Simulation summary

monoclinic CoAl<sub>5</sub> (space group P2/m, no. 10), neutral Al vacancy (next to 10 Al and 2 Co), supercell of 36 atoms / PBEsol / average outward relaxation of the first-neighbor shell around the defect -0.140 Å / maximum host-atom displacement 1.992 Å
In2AsP (space group P-4m2), neutral In-on-P antisite, 32-atom cell / PBEsol / average outward relaxation of the first-neighbor shell around the defect 0.170 Å / maximum host-atom displacement 0.271 Å
rhombohedral FePd (space group R-3m, no. 166), neutral Fe on the Pd site, supercell of 32 atoms / PBE / average outward relaxation of the first-neighbor shell around the defect -0.035 Å / maximum host-atom displacement 0.053 Å
hexagonal ordered Hf<sub>0.5</sub>Zr<sub>0.5</sub>NiAl (space group P-62m, no. 189), neutral Zr vacancy, supercell of 36 atoms / PBEsol / average outward relaxation of the first-neighbor shell around the defect -0.069 Å / maximum host-atom displacement 0.244 Å
FeCo6Pt (space group P4/mmm), neutral Fe vacancy, 32-atom cell / PBEsol / average outward relaxation of the first-neighbor shell around the defect -0.035 Å / maximum host-atom displacement 0.048 Å
W2SSeTe2 (space group P3m1), neutral W vacancy (next to 3 S and 3 Se), 24-atom cell / r²SCAN+rVV10 / average outward relaxation of the first-neighbor shell around the defect 0.053 Å / maximum host-atom displacement 0.144 Å
monoclinic ordered MgGa<sub>1.5</sub>Al<sub>0.5</sub>O<sub>4</sub> (space group Cm, no. 8), neutral O vacancy (site 6 of 6), supercell of 28 atoms / PBE / average outward relaxation of the first-neighbor shell around the defect -0.039 Å / maximum host-atom displacement 0.343 Å
monoclinic YSc<sub>2</sub>AlN<sub>4</sub> (space group P2, no. 3), neutral Y vacancy (site 1 of 2), supercell of 32 atoms / PBE / average outward relaxation of the first-neighbor shell around the defect 0.094 Å / maximum host-atom displacement 0.228 Å
MnCr2O4 (space group F-43m), neutral O vacancy (site 2 of 2), 28-atom cell / PBEsol / average outward relaxation of the first-neighbor shell around the defect -0.097 Å / maximum host-atom displacement 0.283 Å
monoclinic ordered Hf<sub>0.125</sub>Ti<sub>0.875</sub>Si (space group Pm, no. 6), neutral Si vacancy (site 3 of 8), supercell of 32 atoms / r2SCAN / average outward relaxation of the first-neighbor shell around the defect -0.015 Å / maximum host-atom displacement 0.166 Å
rhombohedral ordered AlP<sub>0.25</sub>As<sub>0.25</sub>Sb<sub>0.5</sub> (space group R3m, no. 160), neutral As on the P site, supercell of 32 atoms / PBE / average outward relaxation of the first-neighbor shell around the defect 0.059 Å / maximum host-atom displacement 0.060 Å
monoclinic ordered W<sub>0.25</sub>Mo<sub>0.75</sub>S<sub>1.25</sub>Se<sub>0.75</sub> (space group Cm, no. 8), neutral Se vacancy (site 2 of 3), supercell of 24 atoms / PBE+D3(BJ) / average outward relaxation of the first-neighbor shell around the defect -0.043 Å / maximum host-atom displacement 0.055 Å
TaNb4N5 (space group P-6m2), neutral Nb-on-Ta antisite, 40-atom cell / PBEsol / average outward relaxation of the first-neighbor shell around the defect 0.011 Å / maximum host-atom displacement 0.012 Å
A15 Ta<sub>3</sub>Ge, neutral Ge on the Ta site, supercell of 32 atoms / r2SCAN / average outward relaxation of the first-neighbor shell around the defect 0.039 Å / maximum host-atom displacement 0.138 Å
α-rhombohedral B, neutral single vacancy (7-fold site), supercell of 48 atoms / r2SCAN / average outward relaxation of the first-neighbor shell around the defect 0.040 Å / maximum host-atom displacement 0.158 Å
KBiF6 (space group Ia-3), neutral vacancy on the potassium sublattice (V_K), 32-atom cell / PBE / average outward relaxation of the first-neighbor shell around the defect 0.071 Å / maximum host-atom displacement 0.118 Å